Mg2SnSe4 (magnesium tin selenide) (Fd-3m), Ag interstitial (Ag_{i}) by r²SCAN+rVV10 (remark: in a cell of 14 atoms) -> Ag–host binding energy for a single guest atom -0.75 eV, volume occupied by a single inserted Ag atom 27.9 Å3